| crystal | system | functional | remark | dopant solution energy (source: hexagonal La2O3, sink: monoclinic ZrO2) [eV per La] | ΔE_vac(doped) − ΔE_vac(undoped) with ΔE_vac taken as dopant-side face minus far face [eV] |
|---|---|---|---|---|---|
| substrate-free ZrO2 film 6 cation layers thick, cut parallel to the (001) plane of the antipolar Pbca crystal | indexed on a 10.1 × 5.3 × 5.1 Å cell, bare, doped with 2 La for Zr and 1 O vacancy per 53 Å² cell, dopants in the outermost cation layer | LDA on r2SCAN+rVV10 geometries | not checked against measurements | -0.807 | -1.18 |